DFT results

formula, space group, system, method, density of states within about 0.4 eV of the Fermi level [states/eV per atom]
HfTiNi2Ge4, P4mm, "neutral point defect Hf_Ni, supercell size: 32 atoms", GGA-PBEsol, 0.551
Sc3ZrGa12, P4/mmm, "neutral Ga vacancy (site 3 of 5), 32-atom cell", LDA, 0.376